DFT results

ωB97M-V//r2SCAN+rVV10 predicts that Si2Cl6 adsorbate on the (0001) surface of α-quartz SiO2 with a geminal silanol coverage of 9.7 per nm² (non-dissociative adsorption, θ = 0.70 nm⁻²) (remark: the same calculation in r2SCAN+rVV10 missed its lab check) has an adsorption energy (negative if bound) of -0.59 eV. optB86b-vdW on r2SCAN geometries predicts that Cu diffusion via vacancies in TiC (titanium carbide) (Fm-3m) (occupying the C lattice site, associated with a missing C atom) (remark: not checked against measurements) has a solute-vacancy binding energy (positive if they attract) of 0.09 eV. hybrid DFT (HSE06) gives Fe at an interstitial site (Fe_i) in monoclinic hafnia (remark: a lower state may be missing; less sure for a partly filled d or f shell; a charge may not be stable; the host's gap may be too narrow; this method missed its lab check) a transition level above valence band (-1/-2) of 5.67 eV and a transition level below conduction band (-1/-2) of 0.01 eV. DFT-LDA gives polar orthorhombic (Pca21) Hf0.5Zr0.5O2 with Ca on 3.12% of the cation sites and compensating vacancies on 1.56% of the O sites ((001) film at +3% biaxial strain, one quasi-random Zr16Hf15CaO63 cell, uniform polarization reversal with oxygen crossing the cation planes, through Pbcm) (remark: not checked against measurements) a switching barrier of 141.0 meV per formula unit, an energy of the reversed state relative to the start, with the dopants left in place of 0.5 meV per formula unit and a spontaneous polarization (half the charge switched along c) of 68.1 μC/cm².